Na$_{2}$LiScCl$_{6}$ [R3, no. 146], neutral scandium-on-sodium antisite defect (site 2 of 2), simulation box of 40 atoms | DFT (PBEsol) | M$_{tot}$ per cell: 2 Bohr magnetons | largest local magnetic moment (spin contribution): 0.537 Bohr magnetons
tetragonal Rb$_{3}$AuI$_{2}$ [I4/mmm, No. 139], H$_{i}^{×}$ center, 30-atom simulation cell | DFT (PBEsol) | M$_{tot}$ per cell: 1 Bohr magnetons | largest local magnetic moment (spin contribution): 0.136 Bohr magnetons
scheelite-type ScVO$_{4}$, W$_{V}$ center, 1/8 substitution | PBEsol+U | M$_{tot}$ per cell: 0.999 Bohr magnetons | largest local magnetic moment (spin contribution): 0.953 Bohr magnetons
hexagonal Sr$_{2}$H$_{3}$NO$_{6}$ [P$\bar{6}$2m, No. 189], K$_{Sr}$ center, 1/4 substitution | DFT (r2SCAN) | M$_{tot}$ per cell: 1 Bohr magnetons | largest local magnetic moment (spin contribution): 0.070 Bohr magnetons
monoclinic H$_{2}$FePO$_{5}$ [C2/c, No. 15], Mn$_{Fe}$ center, 1/4 substitution | LDA+U+SOC (remark: not the ground state) | M$_{tot}$ per cell: 18.99 Bohr magnetons | largest local magnetic moment (spin contribution): 4.308 Bohr magnetons | magnitude of the largest atomic orbital magnetic moment: 0.017 Bohr magnetons
AgHgSI [Pmma], Te substituting for I (6-fold site), 1 in 8 | mBJ | M$_{tot}$ per cell: 1 Bohr magnetons | largest local magnetic moment (spin contribution): 0.334 Bohr magnetons
CsKNa2Te2 [P4mm], As substituting for Te (site 2 of 2), 1 in 8 | PBEsol+SOC | M$_{tot}$ per cell: 0.980 Bohr magnetons | largest local magnetic moment (spin contribution): 0.295 Bohr magnetons | magnitude of the largest atomic orbital magnetic moment: 0.147 Bohr magnetons
hexagonal MnBr$_{2}$ [P6$_{3}$mc, No. 186], Vac$_{Mn}^{×}$ center, 24-atom simulation cell | DFT-LDA | M$_{tot}$ per cell: 33 Bohr magnetons | largest local magnetic moment (spin contribution): 4.485 Bohr magnetons
monoclinic Ga$_{3}$AlN$_{3}$P [Pm, No. 6], Si$_{N}$ center (site 1 of 3), 1/12 substitution | PBEsol+D3 (remark: doubtful: the moment doesn't fit the electron count, so bands are partly filled on this k-mesh) | M$_{tot}$ per cell: 0.778 Bohr magnetons | largest local magnetic moment (spin contribution): 0.109 Bohr magnetons
Mg$_{2}$MnI$_{6}$, Vac$_{Mn}^{×}$ center in a sheet, 36-atom simulation cell | DFT (PBEsol) | M$_{tot}$ per cell: 13 Bohr magnetons | largest local magnetic moment (spin contribution): 4.112 Bohr magnetons
monoclinic ordered Zr$_{0.5}$Ti$_{0.5}$GeO$_{4}$ [P2, No. 3], Vac$_{Ge}^{×}$ center (site 2 of 2), 24-atom simulation cell | optB86b-vdW | M$_{tot}$ per cell: 4 Bohr magnetons | largest local magnetic moment (spin contribution): 0.585 Bohr magnetons
monoclinic SrV$_{2}$O$_{5}$ [P2$_{1}$/m, No. 11], Va$_{V}^{×}$ center, 32-atom simulation cell | PBEsol+U (remark: doubtful: the run may have ended in a false, metastable or unconverged electronic or spin state) | M$_{tot}$ per cell: 1 Bohr magnetons | largest local magnetic moment (spin contribution): 0.694 Bohr magnetons
hexagonal MgGdIn [P$\bar{6}$2m, No. 189], Ar$_{i}^{×}$ center, 27-atom simulation cell | DFT (PBEsol) | M$_{tot}$ per cell: 63.66 Bohr magnetons | largest local magnetic moment (spin contribution): 7.040 Bohr magnetons
CoCl$_{3}$, Vac$_{Cl}^{×}$ center in a sheet, 32-atom simulation cell | hybrid DFT (HSE06) | M$_{tot}$ per cell: 3 Bohr magnetons | largest local magnetic moment (spin contribution): 2.603 Bohr magnetons
orthorhombic ScAlTiO$_{5}$ [Cmc2$_{1}$, No. 36], Cl$_{O}$ center (site 1 of 5), 1/30 substitution | DFT (PBEsol) | M$_{tot}$ per cell: 1 Bohr magnetons | largest local magnetic moment (spin contribution): 0.240 Bohr magnetons
K2NaCrF6 [Fm-3m], neutral F interstitial, 30-atom cell | r²SCAN+rVV10 | M$_{tot}$ per cell: 8 Bohr magnetons | largest local magnetic moment (spin contribution): 2.531 Bohr magnetons